First-principles data

We ran r²SCAN+rVV10 on rescaled rev-vdW-DF2 geometries on the B adatom on the Al-terminated Al3Ta(110) surface (1.4 B atoms/nm², most stable site) (remark: the same calculation in rev-vdW-DF2 missed its lab check on pure metals) and found that its adsorption energy (B taken from gaseous BH3 minus 3/2 H2, negative if exothermic) is 0.72 eV.

We ran r²SCAN+rVV10 on an individual Ir atom on an uncovered NiAl(110) substrate (unreacted with the surface) (remark: this method missed its lab check) and found that its binding energy against the free atom (positive if bound) is 5.70 eV.